First-principles data

formula, symmetry, system, functional, remark, log10 of the solubility in F atoms per host atom (100 °C), log10 of the solubility in F atoms per host atom (400 °C), log10 of the solubility in F atoms per host atom (800 °C)
PtAl₂, Fm-3m, "point defect Fᵢ, in equilibrium with F₂ at 1 bar, compound phases excluded", RPBE on rescaled r2SCAN geometries, "not checked against measurements; the lowest interstitial has a host atom off its site, which may take a high barrier to reach; in the undisturbed crystal it would dissolve less, bind to vacancies more strongly and perhaps move faster; beyond the dilute limit, so only a formal value", 21.5, 10.5, 5.5
WC, P-6m2, "point defect Fᵢ, p(HF) = p(H₂) = 1 bar, assuming no compound formation", DFT (r2SCAN), not checked against measurements, -74.5, -43.8, -29.5